First-principles data

Calculations on In2AlN3 (space group P-3m1) (+2.4% uniaxial strain along [11-20]) with DFT-PBEsol yield an average Poisson strain of -0.596 %.
Calculations on tetragonal SnNi2Sc2 (space group P4/mbm, no. 127) ([001] axis strained uniaxially by +0.75%) with DFT-PBE yield an average Poisson strain of -0.253 %.
With DFT (LDA), we obtain for TaNiAl2 (space group I-4m2) (+2% uniaxial strain along [110]) (remark: doubtful) an average Poisson strain of -0.547 %.
With DFT-PBE, we obtain for NiAs-type MoN (space group P63/mmc) (-1.2% uniaxial strain along [0001]) an average Poisson strain of 0.346 %.
With DFT-PBE, we obtain for tetragonal MnLiAsO4 (space group I-4, no. 82) ([001] axis strained uniaxially by -1.6%) an average Poisson strain of 0.689 %.
With DFT-PBEsol, we obtain for tetragonal Ni3Co3FeMn (space group P4mm, no. 99) ([001] axis strained uniaxially by +4.5%) an average Poisson strain of -1.337 %.
Calculations on rhombohedral Ni9Mo2Ti (space group R3m, no. 160) ([0001] axis strained uniaxially by -1%) with DFT-PBEsol yield an average Poisson strain of 0.266 %.
Calculations on trigonal TiZrHfN3 (space group P3m1, no. 156) ([0001] axis strained uniaxially by -1%) with DFT-PBE yield an average Poisson strain of 0.300 %.
With DFT-PBEsol, we obtain for trigonal BeMgO2 (space group P3m1, no. 156) ([1-100] axis strained uniaxially by +1.5%) an average Poisson strain of -0.482 %.
With DFT-PBE, we obtain for trigonal PbSi7C8 (space group P3m1, no. 156) ([0001] axis strained uniaxially by -1%) an average Poisson strain of 0.117 %.
Calculations on rhombohedral Cu4Ni (space group R-3m, no. 166) ([0001] axis strained uniaxially by +2.4%) with DFT-PBEsol (remark: doubtful) yield an average Poisson strain of -0.521 %.
With DFT-PBE, we obtain for hexagonal GaInCu2O4 (space group P-6m2, no. 187) ([0001] axis strained uniaxially by +0.75%) an average Poisson strain of -0.281 %.
With DFT-PBEsol, we obtain for rhombohedral ordered CdS0.6Se0.4 (space group R3m, no. 160) ([0001] axis strained uniaxially by -0.75%) an average Poisson strain of 0.240 %.
Calculations on 21R-SiC (space group R3m, no. 160) ([1-100] axis strained uniaxially by -3%) with DFT-PBEsol yield an average Poisson strain of 0.494 %.
Calculations on rhombohedral ordered Ta0.8Nb0.2C (space group R-3m, no. 166) ([0001] axis strained uniaxially by -2%) with DFT-PBE yield an average Poisson strain of 0.555 %.
With DFT-PBEsol, we obtain for NiCuAl2 (space group Imm2) (+1% uniaxial strain along [001]) (remark: doubtful) an average Poisson strain of -0.268 %.
With DFT-PBEsol, we obtain for t-Te ([1-100] axis strained uniaxially by +0.75%) an average Poisson strain of -0.200 %.
With DFT-PBE, we obtain for trigonal In3B3P5As (space group P3m1, no. 156) ([0001] axis strained uniaxially by +2%) an average Poisson strain of -0.491 %.
With PBE+D3(BJ), we obtain for hexagonal MoWS2Se2 (space group P-6m2, no. 187) ([1-100] axis strained uniaxially by +0.75%) an average Poisson strain of -0.129 %.
With DFT-PBEsol, we obtain for trigonal ordered Hg0.5Zn0.5Te (space group P3m1, no. 156) ([0001] axis strained uniaxially by +0.5%) an average Poisson strain of -0.135 %.
With DFT-PBEsol, we obtain for rhombohedral Ti4C3 (space group R3m, no. 160) ([0001] axis strained uniaxially by -1%) an average Poisson strain of 0.163 %.
Calculations on Hf3TiO8 (space group I-42m) (+1.2% uniaxial strain along [110]) with DFT-r2SCAN yield an average Poisson strain of -0.638 %.
Calculations on trigonal MgGe2SnTe5 (space group P3m1, no. 156) ([0001] axis strained uniaxially by -0.5%) with rev-vdW-DF2 yield an average Poisson strain of 0.186 %.
With DFT-PBE, we obtain for trigonal Al2InSb3 (space group P3m1, no. 156) ([1-100] axis strained uniaxially by +1.5%) an average Poisson strain of -0.365 %.